compound; symmetry; system; theory; remark; result
AuSb; R-3m; Sn substituting for Sb, 1 in 14; vdW-DF; -; electronic density of states near the Fermi level (within about 0.4 eV) 0.441 states/eV per atom
Sr2CaPt7Al2 intermetallic; R-3m; -; r²SCAN; -; electronic density of states near the Fermi level (within about 0.4 eV) 0.378 states/eV per atom
RhPdBi4 intermetallic; P4/mmm; (101) surface plane, 7.7 Å thick film; LDA; -; E_vac − EF 4.26 eV
MnB4; Pnnm; -; mBEEF; -; "electronic density of states near the Fermi level (within about 0.2 eV) 0.103 states/eV per atom; spin polarization around the Fermi energy -19.15 %; highest spin magnetic moment among all atomic sites 0.703 μ_B"
CoCu3 intermetallic; P-6m2; -; HSE; -; magnetic moment 0.48 μB/atom
CdZnCaTeO6; R3; -; GGA-PBEsol; -; ΔHf -1.65 eV/atom
NbPd2 intermetallic; Immm; -; EV93; -; electronic density of states near the Fermi level (within about 0.4 eV) 0.625 states/eV per atom
Ti4AuAg intermetallic; P4/mmm; neutral v(Au) center, 24-atom supercell; WC; -; electronic density of states near the Fermi level (within about 0.4 eV) 0.866 states/eV per atom
HoTiGe (holmium titanium germanide); P4/nmm; (001) surface plane, 7.6 Å thick film; PBEsol+U; -; "electronic density of states near the Fermi level (within about 0.2 eV) 2.369 states/eV per atom; spin polarization around the Fermi energy -57.47 %; highest spin magnetic moment among all atomic sites 3.434 μ_B"
VPd3; Pm-3m; (111) surface, 8.9 Å film; r²SCAN; -; surface energy γ 1.61 J/m²
Mg2Sc2Ir4B; I4/mmm; -; AM05; -; electronic density of states near the Fermi level (within about 0.4 eV) 0.280 states/eV per atom
GaAl2PSb2; Cm; -; HSE; -; "theoretical minimum vertical band gap 1.497 eV; directional harmonic mean hole mass ⟨1/mh*⟩⁻¹ 0.205 m_e"
PdNiGe2 (palladium nickel germanide); P2_1/m; (010) surface plane, 7.0 Å thick film; HSE; doubtful: it includes the strain energy of another functional's geometry; surface energy γ 1.39 J/m²
NaBe4As3 (sodium beryllium arsenide); P4/mmm; neutral H(i) center, supercell size: 64 atoms, reference: pure elements; PET-OMat-S (machine-learned potential); -; defect formation energy 2.18 eV
BaBi4O6Cl2; I4/mmm; neutral O vacancy (next to 2 Bi), 26-atom cell; r2SCAN+D3(BJ); -; maximum host-atom displacement 0.447 angstrom
SrNiH6 (strontium nickel hydride); R-3m; neutral v(H) center, 32-atom supercell; TPSS; -; "net magnetic moment of the simulation cell (spin only) 1 μ_B; highest spin magnetic moment among all atomic sites 0.515 μ_B"